{"formula": "beta-CdP2", "case": "Cr replacing P (Cr_P)", "xc": "r2SCAN, against HSE06's band edges", "defect donor level below the conduction band edge [eV]": 1.06, "acceptor charge transition level referenced to the VBM [eV]": 1.08, "deepest defect energy level (above the VBM or below the CBM, whichever is closer) [eV]": 1.06, "defect-related photoluminescence (PL) peak energy [eV]": 0.87, "classical energy barrier to non-radiative capture at the defect [eV]": 0.56}